DFT results

A (101)-cut slab of Ag6Al (~9 Å thick ({771} of the parent cubic lattice), outermost Ag replaced by Au) was studied in GAM, where its work function equals 4.20 eV.

Within optB88-vdW, the hexagonal CaMg6Zn6 (10-11) surface [P6/mmm, no. 191] (film thickness 12.6 Å) is found to have a work function of 3.26 eV.